According to r²SCAN+rVV10, Co3Al3Si (space group R-3m) has a density of states within about 0.4 eV of the Fermi energy of 0.377 states/eV per atom, a near-EF spin polarization of 19.46 % and a largest on-site spin moment of 0.490 Bohr magnetons.
At the LDA level, the Ti_As defect in Ag₃AsO₄ (space group P4̄3n) (on 1 of 4 sublattice sites) shows a density of states within about 0.4 eV of the Fermi energy of 0.406 states/eV per atom.